Calculated properties

Within PBEsol, BiGaTe2 in No. 2 is found to have a density of states within about 0.4 eV of the Fermi level of 0.348 states/eV per atom.
W8NbZr2 in No. 12 (at 6 GPa) was studied in PBEsol, where its density of states within about 0.4 eV of the Fermi level equals 0.602 states/eV per atom.
Within HSE06, SnNb3S5Se3 in No. 156 is found to have a density of states within about 0.4 eV of the Fermi level of 0.385 states/eV per atom.
Within r2SCAN, tantalum digermanide in No. 62 (+1.5% uniaxial strain along [100]) is found to have a density of states within about 0.4 eV of the Fermi level of 0.427 states/eV per atom, an energy relative to the unstrained cell of 2.495 meV/atom and a uniaxial stress, positive in tension of 3.363 GPa.
NbZr2HfS8 in No. 21 was studied in LDA, where its density of states within about 0.4 eV of the Fermi level equals 0.373 states/eV per atom.
Within r2SCAN+rVV10, Sn2Ag2Ca3As4 in No. 164 (+0.5% biaxial strain in the (0001) plane) is found to have a density of states within about 0.4 eV of the Fermi level of 0.133 states/eV per atom, an energy relative to the unstrained cell of 0.533 meV/atom and a mean in-plane stress, positive in tension of 0.734 GPa.
Within mBEEF, ZrW3S6Te2 in No. 44 (+2% uniaxial strain along [001]) is found to have a density of states within about 0.4 eV of the Fermi level of 0.371 states/eV per atom.
TaCoSe5 in Cmcm (+1.5% uniaxial strain along [100]) was studied in rVV10, where its density of states within about 0.4 eV of the Fermi level equals 0.753 states/eV per atom, its energy relative to the unstrained cell equals 1.634 meV/atom and its uniaxial stress, positive in tension equals 1.560 GPa.
V2Se3 in No. 163 (on the lattice of Cr2Se3) was studied in r2SCAN, where its density of states within about 0.4 eV of the Fermi level equals 0.625 states/eV per atom, its spin polarisation near the Fermi level equals 98.76 % and its largest spin moment on one atom equals 2.083 μB.
Within PBEsol, Ga3Sb4BN8 in No. 156 (on the lattice of Ga3Al4BN8) is found to have a density of states within about 0.4 eV of the Fermi level of 0.188 states/eV per atom.
Within r2SCAN+rVV10, AlNi12P3 in No. 123 is found to have a density of states within about 0.4 eV of the Fermi level of 0.735 states/eV per atom.
Co2La2SiGeP2 in No. 11 (spins alternating (010) planes) was studied in HSE06, where its density of states within about 0.4 eV of the Fermi level equals 0.302 states/eV per atom and its largest spin moment on one atom equals 1.765 μB.
Within HSE06, Sn3La6O2 in No. 139 is found to have a density of states within about 0.4 eV of the Fermi level of 0.399 states/eV per atom.
TaSn3SSe7 in P3m1 (+1% biaxial strain in the (0001) plane, other dimensions held) was studied in BEEF-vdW, where its density of states within about 0.4 eV of the Fermi level equals 0.257 states/eV per atom, its energy relative to the unstrained cell equals 1.958 meV/atom and its mean in-plane stress, positive in tension equals 1.107 GPa.
Within HSEsol, Pd2P in No. 36 is found to have a density of states within about 0.4 eV of the Fermi level of 0.225 states/eV per atom.
Within HSE06, GaInAg4 in No. 63 (-1% biaxial strain in the (100) plane) is found to have a density of states within about 0.4 eV of the Fermi level of 0.195 states/eV per atom, an energy relative to the unstrained cell of 1.895 meV/atom and a mean in-plane stress, positive in tension of -1.693 GPa.